First-principles data

HSE06 run on Ba2LaCu4O8 (Cmmm) finished: calculated bandgap energy = 0.00 eV
r²SCAN run on cubic hafnium nickel germanide Hf4Ni7Ge6 (Im-3m) finished: hafnium electric field gradient (V_zz) = 28.0 ×10²¹ V/m², quadrupole asymmetry parameter for hafnium = 0.00, magnitude of e²qQ/h at the Hf site = 2282 MHz, Hf NQR frequency ν_NQR (highest line) = 489 MHz, germanium electric field gradient (V_zz) = 7.30 ×10²¹ V/m², quadrupole asymmetry parameter for germanium = 0.00
r²SCAN run on SmRu2Ge2 (I4/mmm) finished: absorption cross section per unit volume of a small sphere in water from 400 to 700 nm = 17 μm²/μm³, absorption cross section per unit volume of a small sphere in water from 700 to 1350 nm = 8.0 μm²/μm³
r²SCAN run on tetragonal yttrium iridium antimonide Y5Ir2Sb (I4/mcm) finished: incompressibility = 69 GPa
r²SCAN run on Sc5Pd2Pt (I4/mcm) finished: formation energy = -0.80 eV atom⁻¹
r²SCAN run on cubic hafnium zinc nitride Hf3Zn3N (Fd-3m) finished: elastic shear modulus = 94.8 GPa, modulus of elasticity = 235 GPa, transverse contraction ratio = 0.24, theoretical density = 11.6 g cm⁻³, bulk modulus B = 150 GPa, universal elastic anisotropy index = 0.00
r2SCAN shifted to the HSE06 gap run on monoclinic cesium rubidium potassium fluoride Cs3Rb2KF6 (C2/m) finished: lowest photon energy with direct absorption coefficient α_dir ≥ 1 μm⁻¹ = 7.74 eV, calculated blueshift of the absorption onset from the bandgap = 0.23 eV, lowest photon energy with direct absorption coefficient α_dir ≥ 10 μm⁻¹ = 8.49 eV, optical absorption coefficient for vertical transitions at a wavelength of 589 nm = 0.00 per μm, maximum theoretical PV efficiency for a 0.5-micrometer-thick absorber (direct absorption only) = 0.0 %
r²SCAN run on orthorhombic C1 Sb1 Y3 (Cmcm) finished: worst-axis ρ_0λ = 73.9 ×10⁻¹⁶ Ω m²
r²SCAN run on ScHf3N2 (P-3m1) finished: formation energy = -1.34 eV atom⁻¹
r²SCAN run on tetragonal Y-Ru-Ag compound Y2RuAg2 (I4/mmm), Mössbauer hyperfine parameters of 99Ru finished: ruthenium isomer shift referenced to metallic ruthenium = -0.15 mm/s, eQV_zz(Ru) = 0.12 mm/s, ruthenium electric field gradient (V_zz) = 1.57 ×10²¹ V/m², quadrupole asymmetry parameter for ruthenium = 0.00
r2SCAN+rVV10 shifted to the HSE06 gap run on triclinic FrCmCl4 (P-1) finished: lowest photon energy with direct absorption coefficient α_dir ≥ 1 μm⁻¹ = 6.03 eV, calculated blueshift of the absorption onset from the bandgap = 0.13 eV, lowest photon energy with direct absorption coefficient α_dir ≥ 10 μm⁻¹ = 6.17 eV, optical absorption coefficient for vertical transitions at a wavelength of 589 nm = 0.00 per μm, maximum theoretical PV efficiency for a 0.5-micrometer-thick absorber (direct absorption only) = 0.0 %
r2SCAN+U run on VO (Pmmn) finished: max. atomic-sphere spin moment m_s = 2.17 Bohr magnetons